{"formula": "non-crystalline SiO2 carrying 4.1 OH per nm² of surface", "case": "C atom (in C4H12N2Zr; bonded to 3 H and N; one of 4 alike) of the adsorbed product of the step O-H* + O-Zr(NMe2)3* → (O)2Zr(NMe2)2* + HNMe2 (earlier: Zr(NMe2)4 binds at O-H and loses NMe2 as HNMe2), coverage 0.69 per nm²", "xc": "HSE06 ΔSCF on r2SCAN+rVV10 geometries", "remark": "not checked against measurements; one small patch, and a learned potential made the glass; the surface is metastable, as it has a lower form; the product may have lower forms", "ΔBE C 1s vs. isolated Zr(NMe2)4 molecule (C bonded to 3 H and N, 8-atom average) [eV]": 0.27}
{"formula": "bare amorphous Al2O3", "case": "C atom (bonded to 3 H, and to Al of the surface) of intact adsorbed GaMe3, coverage 0.90 per nm²", "xc": "r2SCAN ΔSCF on r2SCAN+rVV10 geometries", "remark": "not checked against measurements; one small patch, and a learned potential made the glass; partly dissociated, with a bond stretched by over 18%; at best metastable, as a reacted form is lower", "chemical shift ΔEb of the C 1s core level relative to C with 3 H and one Ga as bonded neighbours in an isolated Ga(CH3)3 molecule [eV]": 0.11, "initial-state effect on the C 1s BE shift relative to the C atom bonded to 3 H and Ga in GaMe3 vapor [eV]": 0.92, "C 1s core-level shift, final-state (screening) term, referenced to C bound to 3 H and Ga in gaseous Ga(CH3)3 [eV]": -0.81}
{"formula": "1 ML H(fcc)/Ru(0001)", "case": "C atom (in C8H21HfO4; bonded to 2 H, O and C; C-O 1.41 Å, C-C 1.52 Å; one of 3 alike) of reacted Hf(OEt)4 (turned into C8H21HfO4 (with H from the slab, on Ru)), coverage 0.63 per nm²", "xc": "PBEsol ΔSCF on r2SCAN+rVV10 geometries", "remark": "not checked against measurements; other products may be lower", "core-level C 1s binding-energy shift (relative to C bonded to 2 H, O and C in gaseous Hf(OEt)4, after adding the adsorbate-free surface's work function) [eV]": -0.85}
{"formula": "bare Ir(111) surface", "case": "C atom (bonded to H, 2 C and Co; C-C 1.50 to 1.51 Å, C-Co 2.02 Å) of intact adsorbed CoCp2, coverage 0.98 per nm²", "xc": "RPBE ΔSCF on r2SCAN+rVV10 geometries", "remark": "not checked against measurements; partly dissociated, with a bond stretched by over 18%; may be in another magnetic state", "work-function-corrected C 1s binding energy shift vs. C with 4 bonded H neighbours in CH4 vapour (Φ of the adsorbate-free surface added) [eV]": -2.06}
{"formula": "adsorbate-free cubic-phase TaN(100) with structural distortion", "case": "C atom (bonded to H and 2 C; C-C 1.40 to 1.46 Å) of intact adsorbed Pt(MeCp)Me3, coverage 0.65 per nm²", "xc": "r2SCAN ΔSCF on r2SCAN+rVV10 geometries", "remark": "not checked against measurements; the thin slab distorts; the surface is metastable, as it has a lower form; partly dissociated, with a bond stretched by over 18%; the slab is probably too thin, so it may be 0.4 eV off", "core-level C 1s binding-energy shift (relative to C bonded to H, 2 C and Pt in gaseous Pt(MeCp)Me3, 1.41, 1.43 and 2.33 Å from its heavy neighbours, after adding the adsorbate-free surface's work function) [eV]": -2.32, "initial-state part of the C 1s shift (relative to C bonded to H, 2 C and Pt in gaseous Pt(MeCp)Me3, 1.41, 1.43 and 2.33 Å from its heavy neighbours, after adding the adsorbate-free surface's work function) [eV]": -0.26, "final-state (screening) part of the C 1s shift (relative to C bonded to H, 2 C and Pt in gaseous Pt(MeCp)Me3, 1.41, 1.43 and 2.33 Å from its heavy neighbours, after adding the adsorbate-free surface's work function) [eV]": -2.06}
{"formula": "bare Pnma-NiSi(010) (shortest cell edge along b)", "case": "C atom (in C6H18N3Sn; bonded to 3 H and N; one of 6 alike) of reacted Sn(NMe2)4 (split into C6H18N3Sn (on Ni and Si) and C2H6N (on Si)), coverage 0.44 per nm²", "xc": "RPBE ΔSCF on r2SCAN+rVV10 geometries", "remark": "not checked against measurements; the thin slab distorts; the surface is metastable, as it has a lower form; other products may be lower", "work-function-corrected C 1s binding energy shift (adsorbate-free surface Φ added) from C bonded to 3 H and N in tetrakis(dimethylamido)tin(IV) vapour [eV]": -0.75}
{"formula": "clean (10-10)-oriented GaN surface", "case": "C atom (bonded to H and 2 C; one of 5 alike) of intact adsorbed aniline, coverage 1.01 per nm²", "xc": "PBEsol ΔSCF on r2SCAN+rVV10 geometries", "remark": "not checked against measurements", "carbon 1s core-level binding-energy shift relative to C bonded to H and 2 C in gaseous aniline, a mean over 5 such atoms [eV]": 0.23}
{"formula": "Si(100)-(2×1), with one F on each dimer atom", "case": "C atom (bonded to 3 H and N; C-N 1.44 Å; one of 6 alike) of intact adsorbed Zr(NMe2)4, coverage 0.85 per nm²", "xc": "HSE06 ΔSCF on r2SCAN+rVV10 geometries", "remark": "not checked against measurements; at best metastable, as a reacted form is lower", "ΔBE C 1s vs. isolated Zr(NMe2)4 molecule (C bonded to 3 H and N, 8-atom average) [eV]": 0.62}
{"formula": "clean (001)-oriented C54 TiSi2 surface", "case": "C atom (in C8H24N4Ta; bonded to 3 H and N; one of 7 alike) of reacted Ta(NMe2)5 (split into C8H24N4Ta (on Si and Ti) and C2H6N (on Ti)), coverage 0.64 per nm²", "xc": "RPBE ΔSCF on r2SCAN+rVV10 geometries", "remark": "not checked against measurements; the thin slab distorts; the surface is metastable, as it has a lower form; other products may be lower", "C 1s XPS chemical shift vs. C bonded to 3 H and N in gas-phase Ta[N(CH3)2]5 (adsorbate-free surface work function added) [eV]": -1.40}
{"formula": "bare Co(0001) surface", "case": "C atom (in C6H6N; bonded to H and 2 C; one of 2 alike) of the adsorbed product of the step aniline → NHPh* + H* (aniline dissociates at a bond to H), coverage 1.19 per nm²", "xc": "RPBE ΔSCF on r2SCAN+rVV10 geometries", "remark": "not checked against measurements; the product may have lower forms", "core-level C 1s binding-energy shift (relative to C bonded to H and 2 C in gaseous aniline, C-C 1.39 to 1.40 Å, after adding the adsorbate-free surface's work function) [eV]": -0.40}
{"formula": "clean anatase TiO2(101)", "case": "C atom (in C6H18HfN3; bonded to 3 H and N; one of 6 alike) of the adsorbed product of the step Hf(NMe2)4 → Hf(NMe2)3* + NMe2*, coverage 0.86 per nm²", "xc": "HSE06 ΔSCF on r2SCAN+rVV10 geometries", "remark": "not checked against measurements; the product may have lower forms", "core-level C 1s binding-energy shift relative to C bonded to 3 H and N in gaseous Hf(NMe2)4, a mean over 8 such atoms [eV]": -0.17}
{"formula": "bare Pt(111) surface", "case": "C atom (bonded to 3 H and C) of intact adsorbed EtOH, coverage 0.94 per nm²", "xc": "PBEsol ΔSCF on r2SCAN+rVV10 geometries", "remark": "not checked against measurements", "core-level C 1s binding-energy shift (relative to C bonded to 3 H and C in gaseous EtOH, after adding the adsorbate-free surface's work function) [eV]": -0.94}